Simulation summary

* LiBiO$_{3}$ (No. 161): GW (G0W0 from PBE) computed bandgap 1.57 eV; vs measured: LiBiO3 (Pccn): optical gap 1.63 eV (diffuse reflectance)
* CsZnCdBO3Cl2 (R3), at 0.5 GPa: hybrid DFT (HSE06) atomic volume 24.8 Å3/atom
* SnSe$_{2}$ (No. 166): hybrid DFT (HSE06) computed min. direct gap 1.481 eV; vs measured: SnSe2 (CdI2 type (C6), P-3m1): smallest direct gap 1.62 eV (direct transition, optical absorption)
* CuNi$_{4}$Nd (Cmmm, orthorhombic): DFT-PBEsol ρ$_{calc}$ 9.089 g/cm³, avg. NN distance r$_{NN}$ 2.469 Å, lattice parameter along the a axis 4.822 Å, b-axis length 8.486 Å, unit-cell parameter c 3.952 Å, mean bond length between the Cu site and its 8 nearest neighbours 2.454 Å
* IrPtPdSi$_{3}$ (No. 99), at 20 GPa: rSCAN density of electronic states g(E) within roughly 0.2 eV on either side of the Fermi level 0.494 states/eV per atom
* ordered Sn$_{0.5}$Si$_{0.5}$C$_{2}$As$_{4}$ (No. 215): DFT (r2SCAN) density of electronic states g(E) within roughly 0.4 eV on either side of the Fermi level 0.834 states/eV per atom
* Ti$_{4}$VSn$_{3}$ (No. 139): DFT (r2SCAN) ΔE$_{f}$ -0.24 eV per atom
* C3H20N4S10 (Fmm2), at 1 GPa: PBEsol+D3 computed min. direct gap 1.632 eV
* Cd$_{4}$MnS$_{4}$Se (No. 82), spins alternating (101) planes: N12 largest on-site spin moment 4.185 μ_B
* Co$_{2}$Cu$_{5}$Ni$_{5}$ (No. 12), +1.5% biaxial strain in the (001) plane: DFT (r2SCAN) atomic volume 11.1 Å3/atom
* ordered Mg$_{0.5}$Cd$_{0.5}$Sn$_{2}$O$_{3}$ (No. 6), +2% biaxial strain in the (001) plane: MACE-MPA-0+D3(BJ) (machine-learned potential) atomic volume 17.7 Å3/atom
* AlPO$_{2}$Se$_{2}$ (No. 1): DFT (r2SCAN) atomic volume 21.4 Å3/atom
* Fe$_{5}$PdNi$_{6}$ (No. 65), -1.5% uniaxial strain along [100]: DFT (r2SCAN) density of electronic states g(E) within roughly 0.4 eV on either side of the Fermi level 0.652 states/eV per atom, spin polarization near E$_{F}$ -57.05 %, largest on-site spin moment 3.013 μ_B
* CF$_{3}$I (No. 64), at 0.5 GPa: r²SCAN+D3(BJ) maximum distance from C to its first-shell neighbors 1.330 Å, (V − V$_{0}$)/V$_{0}$ -5.905 %
* HfTiNbSn (No. 99), +1.6% biaxial strain in the (001) plane: HISS density of electronic states g(E) within roughly 0.2 eV on either side of the Fermi level 0.435 states/eV per atom, mean carrier speed at the Fermi energy 5.256 10⁵ m/s, E$_{strain}$ 7.198 meV atom⁻¹, average in-plane stress (σ$_{xx}$ + σ$_{yy}$)/2 (tensile > 0) 3.551 GPa
* CaSe (No. 194): GW (G0W0 from HSE06) computed bandgap 3.37 eV; vs measured: CaSe (NaCl structure, Fm-3m): band gap 3.85 eV (2 K, indirect, X-Gamma)
* MnCo$_{2}$Ge (No. 225), -1.5% biaxial strain in the (001) plane: PET-OMat-S (machine-learned potential) E$_{strain}$ 3.925 meV atom⁻¹, average in-plane stress (σ$_{xx}$ + σ$_{yy}$)/2 (tensile > 0) -3.399 GPa
* Na2FeRuS6 (R-3): DFT-PBEsol ρ$_{calc}$ 3.864 g/cm³, avg. NN distance r$_{NN}$ 2.347 Å, lattice parameter along the a axis 6.532 Å, unit-cell parameter c 13.79 Å, mean bond length between the S site and its 2 nearest neighbours 2.312 Å
* Zr$_{2}$S (No. 194), at 7.5 GPa: DFT (r2SCAN) lattice parameter along the a axis 3.375 Å, unit-cell parameter c 11.77 Å, ρ$_{calc}$ 6.135 g/cm³, avg. NN distance r$_{NN}$ 2.611 Å, shortest bond length from S to its first coordination sphere 2.611 Å, maximum distance from S to its first-shell neighbors 2.611 Å
* CO$_{2}$ (No. 60), -2.25% biaxial strain in the (100) plane: rVV10 electron band mass 0.71 m0
* GaSc$_{2}$B$_{2}$P$_{4}$N (No. 44): PET-MAD-S 1.6 (machine-learned potential) frequency of the lowest Γ-point optical mode (negative values denote imaginary frequencies) 62.33 cm-1
* Ge$_{6}$SSe$_{4}$Te (No. 8), at 4.5 GPa: MN12-SX computed bandgap 1.03 eV
* Sr$_{2}$Mg$_{2}$ZnAu$_{3}$Ga$_{4}$ (No. 8): SevenNet-l3i5 (machine-learned potential) atomic volume 22.2 Å3/atom
* Ag$_{2}$YGaGeO$_{6}$ (No. 5), at 6 GPa: DFT (r2SCAN) atomic volume 13.0 Å3/atom
* Ti4Rh4Bi3As (P-43m): revTPSS computed min. direct gap 0.820 eV
* Hf$_{2}$TiW$_{3}$C$_{2}$ (No. 156): PET-OMat-S (machine-learned potential) atomic volume 15.0 Å3/atom
* ZnTe (P6422), at 8 GPa: TASK directionally averaged hole effective mass (harmonic mean) 0.344 m0; vs measured: ZnTe (zincblende, F-43m) at ambient pressure: hole mass 0.6 m_e
* Ti$_{3}$Au$_{3}$Zn$_{3}$Al$_{2}$Ga (No. 2): r²SCAN+SOC density of electronic states g(E) within roughly 0.4 eV on either side of the Fermi level 0.550 states/eV per atom
* Sc3Ga (Pm-3m): rMS-RPBEl ΔE$_{f}$ -0.30 eV per atom
* Ta2GaSe2 (R-3m), +1.5% biaxial strain in the (0001) plane, other dimensions held: r²SCAN+D3(BJ) density of electronic states g(E) within roughly 0.2 eV on either side of the Fermi level 0.444 states/eV per atom, E$_{strain}$ 5.413 meV atom⁻¹, average in-plane stress (σ$_{xx}$ + σ$_{yy}$)/2 (tensile > 0) 2.858 GPa
* ScSi (No. 62): DFT-PBEsol bulk elastic modulus 109 GPa
* Ni$_{5}$AgCu$_{4}$Sn$_{2}$ (No. 8): DFT (r2SCAN) density of electronic states g(E) within roughly 0.4 eV on either side of the Fermi level 0.513 states/eV per atom